Computed values

r2SCAN+rVV10 run on VIrGa (P-62m), (10-10) surface, 6.2 Å film finished: workfunction = 4.7 eV
rMS-RPBEl run on MoZr₂N₃ (P2₁/m) finished: near-Fermi-level density of states (DOS, window half-width ≈ 0.4 eV) = 0.359 states/eV per atom
GGA-PBEsol run on Ni6SbTe2 (I4mm), (100) surface, 7.5 Å film finished: near-Fermi-level density of states (DOS, window half-width ≈ 0.2 eV) = 0.883 states/eV per atom
HSE run on Sr5SSe4 (I4/mmm), (100) surface, 4.4 Å film finished: conduction band minimum below the vacuum level = 1.9 eV
HSE run on Mg₃CdZn₂S₆ (R3m), neutral zinc-site vacancy (site 2 of 2), supercell size: 48 atoms finished: calculated largest eigenvalue gap in the neighborhood of the Fermi level = 2.085 eV, calculated energy separation between the highest filled and lowest empty states = 0.449 eV, net spin magnetization integrated over the cell = 2 μ_B, highest spin moment of any atom = 0.389 μ_B
PBEsol+SOC run on Ba₂UMnS₅O (I4mm) (remark: doubtful: the cell and its end members may not have kept one structure) finished: mixing energy relative to Ba₂UMnO₆ and Ba₂UMnS₆ in the Fm3̄m structure = -6.085 meV/atom
r²SCAN run on CuHg2GaSe4 (I-42m) finished: lattice parameter along the a axis = 5.827 Å, unit cell dimension c = 12.00 Å
GGA-PBEsol run on Na₃Tl₂Br₅(100) (C2/m), 18.9 Å thin film finished: surface energy per unit area = 0.2 J/m^2
r²SCAN run on Nb₇Mo (I4/mmm) finished: lattice parameter along the a axis = 4.630 Å, unit cell dimension c = 13.16 Å
r²SCAN run on TiIrO₄(110) (I4₁md), 9.3 Å thin film finished: conduction band minimum below the vacuum level = 6.6 eV
r2SCAN+SOC run on BaZnGa (P63/mmc), (11-20) surface, 8.7 Å film finished: surface energy per unit area = 0.7 J/m^2
r²SCAN run on WRu₂Zn (P4/mmm) finished: lattice parameter along the a axis = 3.072 Å, unit cell dimension c = 5.987 Å, theoretical density = 13.27 g/cm^3, average nearest-neighbor distance ⟨dNN⟩ = 2.636 Å, closest atom–atom distance = 2.635 Å
r2SCAN+SOC run on Y₅ZrSb₆(010) (C2/m), 12.8 Å thin film finished: near-Fermi-level density of states (DOS, window half-width ≈ 0.2 eV) = 0.321 states/eV per atom
HSE run on Ba₂Mg₆SiGe₂ (Amm2) (remark: doubtful: it includes the strain energy of another functional's geometry) finished: formation enthalpy = -0.3 eV/atom
r2SCAN+rVV10 run on CoFe (P6̄m2), substitutional ruthenium impurity at the iron site, substituted fraction x = 1/18 (remark: doubtful) finished: net spin magnetization integrated over the cell = 79.45 μ_B
HISS run on Fe3Al2 (Fdd2), (010) surface, 9.2 Å film (remark: doubtful) finished: workfunction = 4.3 eV